* Ir2Ni [I4/mmm], (110) surface, 9.5 Å film: vdW-DF-cx density of states within about 0.2 eV of the Fermi level 1.294 states/eV per atom
* TaNbSi, film, in (110) orientation,, about 9 Å thick ({112} on the underlying tetragonal axes): DFT (PBEsol) density of states within about 0.2 eV of the Fermi level 0.758 states/eV per atom
* LaY4Al2 [R-3m], (10-11) surface, 13.5 Å film: r2SCAN+SOC density of states within about 0.2 eV of the Fermi level 1.277 states/eV per atom
* Ta2VFe (110) surface [Fm-3m], 6.5 Å film: MS0 density of states within about 0.2 eV of the Fermi level 1.055 states/eV per atom
* Sc4PtAu2Zn [R-3m]: vdW-DF2 density of states within about 0.2 eV of the Fermi level 0.754 states/eV per atom
* Au5Ag, film, in (10-10) orientation,, about 9 Å thick ({11-20} on the underlying hexagonal axes): optPBE-vdW density of states within about 0.2 eV of the Fermi level 0.285 states/eV per atom
* SrRh2Sn2 [I4/mmm]: DFT (r2SCAN) density of states within about 0.2 eV of the Fermi level 0.375 states/eV per atom
* La4InTe3 (100) surface [I4/mmm], 9.6 Å film: DFT (PBEsol) density of states within about 0.2 eV of the Fermi level 0.528 states/eV per atom
* WRh3 (100) surface [I4/mmm], 9.5 Å film: SOGGA density of states within about 0.2 eV of the Fermi level 0.909 states/eV per atom
* Ag2Zn3Ga2 (001) surface [C2/m], 19.6 Å film: r2SCAN+SOC density of states within about 0.2 eV of the Fermi level 0.297 states/eV per atom
* Nb3Ni2 (110) surface [I4/mmm], 4.5 Å film: DFT (PBEsol) density of states within about 0.2 eV of the Fermi level 1.226 states/eV per atom
* GaSn2Bi (110) surface [I-42d], 9.1 Å film: WC density of states within about 0.2 eV of the Fermi level 0.214 states/eV per atom
* D019 WIr3 (10-10) surface [P63/mmc], 19.0 Å film: BLYP (remark: doubtful) density of states within about 0.2 eV of the Fermi level 0.681 states/eV per atom
* Ba2Sr7, film, in (10-11) orientation,, about 10 Å thick ({811} on the underlying cubic axes): DFT (PBEsol) density of states within about 0.2 eV of the Fermi level 1.458 states/eV per atom
* BaRhCu2 (11-20) surface [R3m], 6.4 Å film: DFT (PBEsol) density of states within about 0.2 eV of the Fermi level 0.585 states/eV per atom
* NbW3S8 [Pm], 2D sheet, 2 layers: HSE06+D3(BJ) density of states within about 0.2 eV of the Fermi level 0.202 states/eV per atom
* YbFe2 (10-10) surface [P63/mmc], 8.6 Å film: optPBE-vdW (remark: 4f moments left out) density of states within about 0.2 eV of the Fermi level 1.238 states/eV per atom, spin polarisation near the Fermi level -23.82 %, largest spin moment on one atom 2.354 μB
* MgRhSi2 [Cmcm]: v2-sregTM density of states within about 0.2 eV of the Fermi level 0.289 states/eV per atom
* LaYGe3 [Cmcm], (001) surface, 6.0 Å film: hybrid DFT (HSE06) (remark: doubtful) density of states within about 0.2 eV of the Fermi level 0.469 states/eV per atom
* Ba2MgSn6 (10-10) surface [P-3m1], 18.0 Å film: HISS (remark: doubtful) density of states within about 0.2 eV of the Fermi level 0.224 states/eV per atom
* TaNi5 (100) surface [C2/m], 15.2 Å film: r2SCAN+rVV10 density of states within about 0.2 eV of the Fermi level 0.869 states/eV per atom
* TiNi5, (010) film, about 10 Å thick, with Au for the outermost Ni: DFT (PBEsol) density of states within about 0.2 eV of the Fermi level 0.615 states/eV per atom
* BaPd2GeAs (100) surface [I4/mmm], 6.6 Å film: DFT (r2SCAN) (remark: doubtful) density of states within about 0.2 eV of the Fermi level 0.517 states/eV per atom
* Pd2AuCu3 [P4/mmm]: hybrid DFT (HSE06) density of states within about 0.2 eV of the Fermi level 0.178 states/eV per atom